DFT results

According to LAK on r2SCAN geometries, a Zn atom (bonded to 4 O; 3.58 Å from the defect) at interstitial H (charge +1; as a hydroxyl; nearest metals Zn at 2.5 Å, Zn at 2.6 Å, In at 2.6 Å, In at 2.6 Å and Zn at 2.8 Å) in In-Zn-O in the amorphous phase (In:Zn at. ratio 1:2) (remark: such values missed their lab check; a learned potential made the glass) has a ⁶⁷Zn quadrupolar coupling constant C_Q of 19.6 MHz.
According to one-shot HSE06 on r2SCAN+rVV10 orbitals and geometries, a free-standing (01-12) film of 8 cation layers cut from α (corundum, R-3c) Ga2O3 (indexed on a 5.0 × 5.0 × 13.4 Å cell, bare) (remark: this method missed its lab check; the k-mesh can miss a band edge) has an E$_{vac}$ − E$_{VBM}$(bulk) averaged over both surfaces of 8.07 eV.
At the r2SCAN + T-matrix and Boltzmann transport level, chromium at the boron position in zinc-blende BP [F$\bar{4}$3m] (charge-neutral, N↑ − N↓ = 3) (remark: this method missed its lab check; leaves out scattering by the defect's spin or reorientation; rough, as its electronic state depends on the k-points) shows a defect concentration giving Δκ$_{L}$/κ$_{L}$,0 = −10% at 300 K of 9.2e+17 per cm³ and a defect concentration giving Δκ$_{L}$/κ$_{L}$,0 = −50% at 300 K of 1.5e+19 per cm³.
According to transition-state theory on optB88-vdW//r2SCAN+rVV10, the reaction [CHO2]* + Ru(tmm)(CO)3 → [CHO2]Ru(tmm)(CO)2* + CO (Ru(tmm)(CO)3 = tricarbonyl(trimethylenemethane)ruthenium) at a full inhibitor layer of HCOOH (bound by HCOOH → CHO2* + ½ H2; 7.6 per nm²) on clean Ru(0001) (1.57 nm² slab cell, gas phase at 10 Pa) (remark: not checked against measurements; an unconfirmed saddle; with estimated vibrations) has a base-10 logarithm of the per-site net rate in s⁻¹ at 150 °C, assuming no competing reactions of -19.9, a base-10 logarithm of the per-site net rate in s⁻¹ at 250 °C, assuming no competing reactions of -16.3 and a base-10 logarithm of the per-site net rate in s⁻¹ at 350 °C, assuming no competing reactions of -13.9.
At the r2SCAN + defect scattering theory level, palladium at the silicon position in CoSi [P2$_{1}$3] (remark: not checked against measurements; only the initial slope, as a whole at.% may add far less; may not be converged with the cell's size; it's magnetic in only some functionals) shows a Δρ$_{0}$/c in the dilute limit of 1150 μΩ cm per at.%.
According to HSE06 on r2SCAN geometries, an O atom (bonded to 1 In and 2 Ga; 3.45 Å from the defect) at an O vacancy (charge +2; the missing O was bonded to 1 In and 2 Ga; nearest metals Ga at 1.8 Å, In at 2.3 Å, Ga at 2.7 Å, Ga at 2.8 Å and In at 3.2 Å) in In-Ga-O in the amorphous phase (In:Ga at. ratio 1:1) (remark: such values missed their lab check; a learned potential made the glass; includes a lasting rearrangement of the glass) has a nuclear quadrupole coupling constant C_Q of ¹⁷O of 5.50 MHz.
At the PBE0-D3(BJ)//ωB97X-D3(BJ) level, the gas-phase dissociative electron attachment e⁻ + Ge(OH)(Me-amd) → Ge(Me-amd) + OH⁻ (Me-amd: N,N'-dimethylacetamidinato) (remark: not checked against measurements) shows a thermochemical threshold at 0 K of 2.40 eV.
At the GGA-PBEsol level, atomic S_ads on the (111) face of Pt [Fm$\bar{3}$m] (surface: vicinal (332) (unreconstructed), step: B (close-packed, triangular microfacet), terrace width: 12.8 Å, coverage: 1 S/8.3 Å of step, site: hcp at step, coordination: 1 Pt_edge + 2 Pt_terrace) (remark: not checked against measurements; on a coarse k-mesh; may be a saddle) shows an E − E(most stable step site) of 0.27 eV.